{"compound": "Zn₄SSe₂Te", "space_group": "I4̄", "system": "Se_{S}⁰ defect, 32 atoms per supercell, pure elements as reference", "method": "HSE06", "remark": "doubtful: it includes the strain energy of another functional's geometry", "E_f [eV]": 0.13}
{"compound": "Sr₂MgAu₄Si₃", "space_group": "P4̄m2", "system": "Auᵢ⁰ defect, 40 atoms per supercell, pure elements as reference", "method": "PET-OMat-S (machine-learned potential)", "E_f [eV]": 1.14}
{"compound": "InGa₅P₆", "space_group": "Pmm2", "system": "Vac_{P}⁰ defect (site 2 of 4), 24 atoms per supercell, pure elements as reference", "method": "PET-OMat-S (machine-learned potential)", "E_f [eV]": 3.06}
{"compound": "CaSc₄Se₅", "space_group": "C2/m", "system": "Ca_{Sc}⁰ defect (site 1 of 2), 30 atoms per supercell, pure elements as reference", "method": "HSE06", "remark": "doubtful: it includes the strain energy of another functional's geometry", "E_f [eV]": -0.48}
{"compound": "Ir₄Ga₃Al", "space_group": "P4/mmm", "system": "Hᵢ⁰ defect, 32 atoms per supercell, pure elements as reference", "method": "r2SCAN+SOC", "remark": "doubtful: it includes the strain energy of another functional's geometry", "E_f [eV]": 1.18}
{"compound": "SnGe3", "space_group": "C2", "system": "neutral Sn vacancy (site 1 of 2), 36-atom cell, Sn-rich", "method": "r2SCAN", "E_f [eV]": 2.90}
{"compound": "TiRh₄Al₃", "space_group": "P4/mmm", "system": "Ti_{Al}⁰ defect (site 2 of 3), 32 atoms per supercell, pure elements as reference", "method": "PET-OMat-S (machine-learned potential)", "E_f [eV]": 0.94}
{"compound": "Ga₆AlSb₇", "space_group": "P1", "system": "Ga_{Sb}⁰ defect (site 2 of 7), 28 atoms per supercell, pure elements as reference", "method": "PBEsol", "E_f [eV]": 1.21}
{"compound": "Cd₅Zn₂Se₃Te₄", "space_group": "P1", "system": "Vac_{Te}⁰ defect (site 1 of 4), 28 atoms per supercell, pure elements as reference", "method": "PET-MAD-S 1.6 (machine-learned potential)", "E_f [eV]": 2.88}
{"compound": "CsNa₂YBr₆", "space_group": "R3", "system": "Br_{Na}⁰ defect (site 2 of 2), 30 atoms per supercell, pure elements as reference", "method": "HSE06", "E_f [eV]": 3.84}
{"compound": "Hg₃Zn₃S₂Se₄", "space_group": "P3m1", "system": "Hg_{Zn}⁰ defect (site 3 of 3), 48 atoms per supercell, pure elements as reference", "method": "r2SCAN+D3(BJ)-ATM", "E_f [eV]": 1.29}
{"compound": "Ca3LaAu4", "space_group": "Im-3m", "system": "neutral La-on-Au antisite, 32-atom cell, from the pure elements", "method": "r2SCAN-L", "remark": "doubtful: it includes the strain energy of another functional's geometry", "E_f [eV]": 2.67}
{"compound": "Rh₂ZnGe", "space_group": "Fm3̄m", "system": "Vac_{Ge}⁰ defect, 32 atoms per supercell, pure elements as reference", "method": "HSE06", "remark": "doubtful: it includes the strain energy of another functional's geometry", "E_f [eV]": 0.96}
{"compound": "CaY₂SnN", "space_group": "P4/mmm", "system": "Ca_{Y}⁰ defect, 30 atoms per supercell, pure elements as reference", "method": "r2SCAN", "E_f [eV]": 0.03}
{"compound": "Al₂Se₃", "space_group": "I4₁md", "system": "Vac_{Se}⁰ defect (2-fold site), 30-atom simulation cell, Al-rich chemical potentials", "method": "PBEsol", "E_f [eV]": 1.66}
{"compound": "Ba3SSe2", "space_group": "P-3m1", "system": "neutral S-on-Se antisite, 24-atom cell, from the pure elements", "method": "PBEsol", "E_f [eV]": -0.14}
{"compound": "WMoS2SeTe", "space_group": "P3m1", "system": "neutral Mo vacancy (next to 6 Te), 36-atom cell, from the pure elements", "method": "rVV10", "E_f [eV]": 2.00}
{"compound": "YInAl₆N₈", "space_group": "Pm", "system": "Vac_{N}⁰ defect (site 2 of 8), 32 atoms per supercell, pure elements as reference", "method": "SevenNet-0+D3(BJ) (machine-learned potential)", "E_f [eV]": 5.57}
{"compound": "TaCo₂Al₅", "space_group": "I4/mmm", "system": "Vac_{Co}⁰ defect, 40 atoms per supercell, pure elements as reference", "method": "PBEsol", "E_f [eV]": 1.38}
{"compound": "Hf₃Fe₂In", "space_group": "P4/mmm", "system": "Vac_{In}⁰ defect, 24 atoms per supercell, pure elements as reference", "method": "r2SCAN", "remark": "doubtful: it includes the strain energy of another functional's geometry", "E_f [eV]": 2.48}
{"compound": "Fe₃Co₂", "space_group": "I4/mmm", "system": "Co_{Fe}⁰ defect (next to 8 Co), 25-atom simulation cell, Fe-rich chemical potentials", "method": "r2SCAN", "E_f [eV]": 1.04}
{"compound": "La₂PdAgGe₂", "space_group": "P6̄m2", "system": "Vac_{La}⁰ defect, 24 atoms per supercell, pure elements as reference", "method": "PBEsol", "E_f [eV]": 4.50}
{"compound": "Ba₅Sr₄Ca₄", "space_group": "P1̄", "system": "Baᵢ⁰ defect, 26 atoms per supercell, pure elements as reference", "method": "HSE06", "remark": "doubtful: it includes the strain energy of another functional's geometry", "E_f [eV]": 0.85}
{"compound": "BaMgAgGa", "space_group": "R3m", "system": "neutral Ba interstitial, 32-atom cell, from the pure elements", "method": "PET-OMat-S (machine-learned potential)", "remark": "doubtful", "E_f [eV]": 1.05}
{"compound": "Ba₈Pd₃P", "space_group": "R3̄m", "system": "P_{Pd}⁰ defect, 24 atoms per supercell, pure elements as reference", "method": "PBEsol", "E_f [eV]": -1.27}
{"compound": "WCo₂Ga", "space_group": "P4/mmm", "system": "Co_{W}⁰ defect, 32 atoms per supercell, pure elements as reference", "method": "MACE-MPA-0 (machine-learned potential)", "E_f [eV]": 0.43}
{"compound": "BaPb₂Ti₃O₉", "space_group": "Pm", "system": "Vac_{O}⁰ defect (site 4 of 9), 30 atoms per supercell, pure elements as reference", "method": "r2SCAN", "E_f [eV]": 6.08}
{"compound": "Sr3IrN3", "space_group": "P63/m", "system": "neutral O interstitial, 28-atom cell, from the pure elements", "method": "rMS-RPBEl", "remark": "doubtful: it includes the strain energy of another functional's geometry", "E_f [eV]": -3.95}
{"compound": "Na₂LiScCl₆", "space_group": "R3", "system": "Vac_{Cl}⁰ defect (site 1 of 2), 40 atoms per supercell, pure elements as reference", "method": "r2SCAN", "E_f [eV]": 4.43}
{"compound": "InAl₃P₃As", "space_group": "Pmm2", "system": "P_{As}⁰ defect, 64 atoms per supercell, pure elements as reference", "method": "r2SCAN+D4", "E_f [eV]": -0.23}
{"compound": "Ga₃Al₃P₄As₂", "space_group": "P3m1", "system": "Vac_{Al}⁰ defect (site 3 of 3), 48 atoms per supercell, pure elements as reference", "method": "SCAN", "remark": "doubtful: it includes the strain energy of another functional's geometry", "E_f [eV]": 4.21}
{"compound": "gamma′-Ni3Al", "space_group": "Pm-3m", "system": "neutral C interstitial, 32-atom cell, Ni-rich", "method": "PBEsol", "E_f [eV]": -0.48}